Formula	System	Method	Remark	Average initial-state O 1s core-level binding energy shift relative to the same atoms in the defect-free structure [eV]
InGaZnO4 in a low-density amorphous state at 5.53 g/cm³	11 O atoms (those within 4 Å of the defect) at interstitial H (charge -1; as H on metal; nearest metals In at 1.7 Å, Ga at 2.9 Å, In at 2.9 Å, Ga at 3.4 Å and Ga at 3.5 Å)	r2SCAN	not checked against measurements; a learned potential made the glass; usually not the lowest form at this charge; includes a lasting rearrangement of the glass; without the cell's charged background, about 0.2 eV higher per unit of positive charge	-0.05